DFT results

CH3 on CH3-precovered (7.7 nm⁻²) Al/Co-terminated CoAl(110), A = 0.91 nm² by optB88-vdW//rev-vdW-DF2 (remark: the same calculation in rev-vdW-DF2 missed its lab check on clean surfaces; the program warned about an electronic state) -> adsorption energy (negative if bound) -1.28 eV, change in adsorption energy from the clean surface (positive if weaker) 0.89 eV